First-principles data

Within DFT-r2SCAN, Ba8PtAg2In (space group P2/m) is found to have an electrons per atom (filled shells, In 5s) of 1.8, a band centre from the Fermi level (filled shells, In 5s) of -5.07 eV, an electrons per atom (filled shells, In 5p) of 3.3 and a band centre from the Fermi level (filled shells, In 5p) of -0.83 eV.

hexagonal YPO4 (space group P6222) was studied in DFT-r2SCAN, where its electrons per atom (filled shells, Y 4d) equals 1.1, its band centre from the valence band top (filled shells, Y 4d) equals -3.18 eV, its electrons per atom (filled shells, P 3p) equals 1.0, its band centre from the valence band top (filled shells, P 3p) equals -4.86 eV, its electrons per atom (filled shells, O 2p) equals 5.0 and its band centre from the valence band top (filled shells, O 2p) equals -2.56 eV.

Within DFT-r2SCAN, Ti₃Ni₅P₄ (space group Pm, No. 6) is found to have an electrons per atom (filled shells, Ti 3d) of 3.1, a band centre from the Fermi level (filled shells, Ti 3d) of -2.68 eV, an electrons per atom (filled shells, Ni 3d) of 8.8, a band centre from the Fermi level (filled shells, Ni 3d) of -2.65 eV, an electrons per atom (filled shells, P 3p) of 3.9 and a band centre from the Fermi level (filled shells, P 3p) of -5.44 eV.

Ta₄AlGe (space group P4/mcc, No. 124) was studied in DFT-r2SCAN, where its electrons per atom (filled shells, Ta 5d) equals 4.0, its band centre from the Fermi level (filled shells, Ta 5d) equals -2.30 eV, its electrons per atom (filled shells, Al 3p) equals 2.4, its band centre from the Fermi level (filled shells, Al 3p) equals -3.38 eV, its electrons per atom (filled shells, Ge 4s) equals 1.2 and its band centre from the Fermi level (filled shells, Ge 4s) equals -10.28 eV.